{"formula": "OH-covered a-SiO₂ with 4.1 OH nm⁻²", "case": "reaction O-H* + O-B(OH)2* → (O)2B(OH)* + H2O (condensation; following O-H* + BCl3 → O-BCl2* + HCl and then O-BCl2* + H2O → O-BCl(OH)* + HCl and then O-BCl(OH)* + H2O → O-B(OH)2* + HCl; the grafted B is bonded to one O of the surface), A = 1.45 nm² per surface cell", "xc": "rev-vdW-DF2//r2SCAN+rVV10", "remark": "not checked against measurements; one patch of a glass that a learned potential made", "E_act [eV]": 0.68, "Ea,rev (from adsorbed products) [eV]": 0.86}